Simulation summary

amorphous ternary oxide containing indium and zinc in a mole ratio of 1 to 3, Zn atom (bonded to 4 O; 3.45 Å from the defect) at interstitial H (charge -1; as a hydroxyl; nearest metals Zn at 2.4 Å, Zn at 2.4 Å, In at 2.5 Å, In at 2.6 Å and Zn at 3.4 Å) by LAK on r2SCAN geometries (remark: such values missed their lab check; a learned potential made the glass; it may ionize in a larger cell; metals trap two of the electrons, and in HSE06 such forms are almost never as stable as charge +1) → quadrupole coupling C_Q of ⁶⁷Zn 18.1 MHz
amorphous ternary oxide containing indium and zinc in a mole ratio of 1 to 2, Zn atom (bonded to 3 O; to 4 O without the defect; 3.59 Å from the defect) at interstitial H (charge -1; as a hydroxyl; nearest metals Zn at 2.5 Å, Zn at 2.5 Å, Zn at 2.7 Å, In at 2.9 Å and Zn at 3.1 Å) by HSE06 on r2SCAN geometries (remark: such values missed their lab check; a learned potential made the glass; it may ionize in a larger cell; metals trap two of the electrons, and in HSE06 such forms are almost never as stable as charge +1; includes a lasting rearrangement of the glass) → quadrupole coupling C_Q of ⁶⁷Zn 23.8 MHz
amorphous In-Ga-Zn oxide (In:Ga:Zn = 2:1:3), Zn atom (neighbours O at 1.88 and 1.96 Å; H at 1.59 Å; nearest metal Zn at 2.66 Å; 1.59 Å from the defect) at an O vacancy holding two H (charge +2; as one H on metal and a hydroxyl; the missing O was bonded to 1 In and 2 Zn; nearest metals Zn at 1.9 Å, In at 2.2 Å, Zn at 2.4 Å, In at 3.1 Å and Zn at 3.6 Å) by r2SCAN (remark: such values missed their lab check; a learned potential made the glass) → quadrupole coupling C_Q of ⁶⁷Zn 53.5 MHz, field-gradient asymmetry η 0.43
a-InGaZnO4 (low density, 4.75 g/cc), Zn atom (bonded to 4 O; 2.81 Å from the defect) at an O vacancy (charge +2; the missing O was bonded to 2 In and 1 Zn; nearest metals Zn at 2.4 Å, Zn at 2.8 Å, In at 2.9 Å, Ga at 3.9 Å and Zn at 4.0 Å) by LAK on r2SCAN geometries (remark: such values missed their lab check; a learned potential made the glass; includes a lasting rearrangement of the glass) → quadrupole coupling C_Q of ⁶⁷Zn 25.4 MHz
amorphous ternary oxide containing gallium and zinc in a mole ratio of 1 to 2, Zn atom (bonded to 4 O; 2.56 Å from the defect) at interstitial H (charge +1; as a hydroxyl; nearest metals Ga at 2.4 Å, Zn at 2.5 Å, Zn at 2.5 Å, Zn at 2.6 Å and Zn at 2.8 Å) by HSE06 on r2SCAN geometries (remark: such values missed their lab check; a learned potential made the glass; includes a lasting rearrangement of the glass) → quadrupole coupling C_Q of ⁶⁷Zn 19.7 MHz
a-InGaZnO (In:Ga:Zn = 5:1:6), Zn atom (bonded to 4 O; 3.58 Å from the defect) at an O vacancy holding one H (charge +1; as H on metal; the missing O was bonded to 1 In, 1 Ga and 1 Zn; nearest metals Ga at 1.8 Å, In at 2.0 Å, Zn at 2.8 Å, In at 3.4 Å and Zn at 3.7 Å) by LAK on r2SCAN geometries (remark: such values missed their lab check; a learned potential made the glass) → quadrupole coupling C_Q of ⁶⁷Zn 19.0 MHz
amorphous In-Ga-Zn oxide (In:Ga:Zn = 2:2:1), Zn atom (bonded to 4 O; 2.75 Å from the defect) at interstitial H (charge -1; as a hydroxyl; nearest metals Zn at 2.5 Å, In at 2.7 Å, Zn at 2.7 Å, In at 3.0 Å and Ga at 3.1 Å) by HSE06 on r2SCAN geometries (remark: such values missed their lab check; a learned potential made the glass; metals trap two of the electrons, and in HSE06 such forms are almost never as stable as charge +1) → quadrupole coupling C_Q of ⁶⁷Zn 13.9 MHz
a-InGaZnO (In:Ga:Zn = 1:1:4), Zn atom (bonded to 4 O at 1.92 to 2.09 Å), non-defective cell, melt-quench realization 1 by r2SCAN with semicore states (remark: such values missed their lab check; a learned potential made the glass) → quadrupole coupling C_Q of ⁶⁷Zn 20.8 MHz
a-InGaZnO (In:Ga:Zn = 1:4:1), Zn atom (bonded to 5 O at 1.90 to 2.43 Å), non-defective cell, melt-quench realization 2 by LAK on r2SCAN geometries (remark: such values missed their lab check; a learned potential made the glass) → quadrupole coupling C_Q of ⁶⁷Zn -8.1 MHz
amorphous In-Ga-Zn oxide (In:Ga:Zn = 5:1:3), Zn atom (bonded to 4 O at 1.96 to 2.05 Å), defect-free, quenched sample 4 by r2SCAN with semicore states (remark: such values missed their lab check; a learned potential made the glass) → quadrupole coupling C_Q of ⁶⁷Zn -8.1 MHz
amorphous ternary oxide containing gallium and zinc in a mole ratio of 1 to 5, Zn atom (bonded to 3 O; 3.33 Å from the defect) at an O vacancy holding one H (charge +1; as H on metal; the missing O was bonded to 4 Zn; nearest metals Zn at 1.7 Å, Zn at 2.1 Å, Zn at 2.7 Å, Zn at 2.7 Å and Ga at 3.2 Å) by r2SCAN (remark: such values missed their lab check; a learned potential made the glass) → quadrupole coupling C_Q of ⁶⁷Zn 42.9 MHz, field-gradient asymmetry η 0.80
amorphous ternary oxide containing indium and zinc in a mole ratio of 1 to 5, Zn atom (bonded to 4 O; 3.83 Å from the defect) at interstitial H (charge -1; as H on metal; nearest metals Zn at 1.6 Å, Zn at 1.7 Å, Zn at 2.7 Å, Zn at 2.7 Å and Zn at 2.8 Å) by r2SCAN (remark: such values missed their lab check; a learned potential made the glass; usually not the lowest form at this charge) → quadrupole coupling C_Q of ⁶⁷Zn 19.4 MHz, field-gradient asymmetry η 0.86
a-InGaZnO (In:Ga:Zn = 1:2:1), Zn atom (bonded to 5 O at 2.01 to 2.30 Å), non-defective cell, melt-quench realization 1 by LAK on r2SCAN geometries (remark: such values missed their lab check; a learned potential made the glass; the sign means little, as η is near 1) → quadrupole coupling C_Q of ⁶⁷Zn -19.6 MHz
amorphous In-Ga-Zn oxide (In:Ga:Zn = 2:1:1), Zn atom (bonded to 5 O at 1.99 to 2.47 Å), defect-free, quenched sample 6 by r2SCAN with semicore states (remark: such values missed their lab check; a learned potential made the glass) → quadrupole coupling C_Q of ⁶⁷Zn -8.1 MHz
a-InGaZnO (In:Ga:Zn = 1:3:6), Zn atom (bonded to 3 O; to 4 O without the defect; 1.55 Å from the defect) at an O vacancy (charge 0; the missing O was bonded to 1 Ga and 3 Zn; nearest metals Zn at 1.5 Å, Zn at 1.6 Å, Zn at 1.9 Å, Ga at 2.6 Å and Zn at 3.1 Å) by r2SCAN (remark: such values missed their lab check; a learned potential made the glass; includes a lasting rearrangement of the glass) → quadrupole coupling C_Q of ⁶⁷Zn -16.1 MHz, field-gradient asymmetry η 0.64
amorphous In-Ga-Zn oxide (In:Ga:Zn = 4:2:3), Zn atom (bonded to 4 O; 3.61 Å from the defect) at an O vacancy (charge 0; the missing O was bonded to 2 In and 1 Ga; nearest metals Ga at 1.6 Å, In at 1.8 Å, In at 1.9 Å, In at 3.1 Å and Ga at 3.3 Å) by r2SCAN (remark: such values missed their lab check; a learned potential made the glass) → quadrupole coupling C_Q of ⁶⁷Zn -18.6 MHz, field-gradient asymmetry η 0.81
amorphous ternary oxide containing indium and zinc in a mole ratio of 2 to 1, Zn atom (bonded to 4 O; to 5 O without the defect; 3.92 Å from the defect) at an O vacancy (charge +2; the missing O was bonded to 3 In; nearest metals In at 2.1 Å, In at 2.6 Å, In at 3.4 Å, In at 3.5 Å and In at 3.5 Å) by HSE06 on r2SCAN geometries (remark: such values missed their lab check; a learned potential made the glass) → quadrupole coupling C_Q of ⁶⁷Zn 15.2 MHz
a-InGaZnO (In:Ga:Zn = 1:1:2), Zn atom (bonded to 3 O; 3.35 Å from the defect) at an O vacancy (charge +2; the missing O was bonded to 1 In, 1 Ga and 2 Zn; nearest metals Zn at 2.4 Å, Zn at 2.4 Å, Ga at 2.6 Å, Zn at 3.3 Å and Ga at 3.4 Å) by r2SCAN (remark: such values missed their lab check; a learned potential made the glass; includes a lasting rearrangement of the glass) → quadrupole coupling C_Q of ⁶⁷Zn 47.9 MHz, field-gradient asymmetry η 0.61
a-InGaZnO (In:Ga:Zn = 1:3:2), Zn atom (bonded to 4 O at 1.91 to 2.42 Å), non-defective cell, melt-quench realization 5 by r2SCAN (remark: such values missed their lab check; a learned potential made the glass) → quadrupole coupling C_Q of ⁶⁷Zn 38.0 MHz, field-gradient asymmetry η 0.38
amorphous In-Ga-Zn oxide (In:Ga:Zn = 3:1:2), Zn atom (bonded to 4 O; to 5 O without the defect; 3.76 Å from the defect) at an O vacancy (charge 0; the missing O was bonded to 2 In, 1 Ga and 1 Zn; nearest metals Ga at 1.5 Å, In at 1.9 Å, Zn at 2.0 Å, In at 2.6 Å and Ga at 3.0 Å) by r2SCAN (remark: such values missed their lab check; a learned potential made the glass) → quadrupole coupling C_Q of ⁶⁷Zn 26.9 MHz, field-gradient asymmetry η 0.09